{"formula": "OH-terminated α-cristobalite SiO₂(101) with 4.9 single Si-OH groups per nm²", "case": "band of the Si-O stretch of OH bonded to Si (mixed with the bend of OH bonded to Si; motion of the slab's own bonds; 4 modes per cell) at the reacting site before the step O-H* + SiH2I2 → O-SiH2I* + HI, A_cell = 1.6 nm²", "xc": "rev-vdW-DF2", "remark": "not checked against measurements", "IR intensity per cell with the field normal to the surface [km/mol]": 320}
{"formula": "hydroxylated α-Al2O3(0001), with 15.3 bridging OH per nm²", "case": "band of the O-H stretch of OH bonded to two Al (the lower in wavenumber of 2 such; 4 modes per cell) at the reacting site before the step O-H* + MoOCl4 → O-MoOCl3* + HCl, 1.4 nm² cell", "xc": "r²SCAN+rVV10", "remark": "not checked against measurements", "IR intensity per cell with the field normal to the surface [km/mol]": 32}
{"formula": "(NH₂ + H)/Si(100)-(2×1) with one pair on every dimer and all pairs oriented alike along the row", "case": "band of the scissor of NH2 bonded to Si (4 modes per cell) at the reacting site before the step N-H* + MoO2Cl2 → N-MoO2Cl* + HCl, A_cell = 1.2 nm²", "xc": "DFT-PBEsol", "remark": "not checked against measurements; rough, from few k-points", "in-plane infrared intensity Ix + Iy per cell [km/mol]": 37}
{"formula": "hydroxylated monoclinic HfO2(-111), with 2.3 terminal OH and 2.3 bridging OH per nm²", "case": "band of the antisymmetric Hf-O stretch of O bonded to three Hf (mixed with the skeletal bend at Hf bonded to Cl and six O; one mode per cell) at the reacting site after the step O-H* + HfCl4 → O-HfCl3* + HCl, 1.3 nm² cell", "xc": "DFT-PBEsol", "remark": "not checked against measurements; the product may have lower forms", "IR intensity per cell with the field normal to the surface [km/mol]": 80}